Simulation summary

r2SCAN on HSE06 geometries run on monoclinic HfO2 (P21/c), La on Hf's site next to Nb on Hf's site, charge +1, spin 1/2, about C1 symmetry, nucleus: Hf with 7 O at 2.02 to 2.22 Å, 2.22 Å from the atom with the most spin (remark: the isotropic part lacks core polarization) finished: ¹⁷⁷Hf isotropic hyperfine parameter a_iso = -8.04 MHz, ¹⁷⁷Hf dipolar HFC A_dip (A∥ = A_iso + 2A_dip) = -0.39 MHz